Hf0.5Zr0.5O2(100) thin-film capacitor (tetragonal P42/nmc phase, W(110) electrodes, short-circuited), 8 cation planes thick, ordered alloy, clamped to the polar phase's lattice, pseudocubic indices, fourfold axis in the plane along the polar phase's long axis, bcc W strained to fit the film, abrupt single-domain model, at the narrower of its two interfaces
functional: r2SCAN+rVV10
remark: not checked against measurements
2D density of O(film)···W(electrode) close contacts: 16.4 per nm²
min. contact length (film O to electrode W): 2.08 angstrom
average O(film)–W(electrode) contact distance: 2.17 angstrom
2D density of Zr(film)···W(electrode) close contacts: 15.1 per nm²
min. contact length (film Zr to electrode W): 2.91 angstrom
average Zr(film)–W(electrode) contact distance: 3.36 angstrom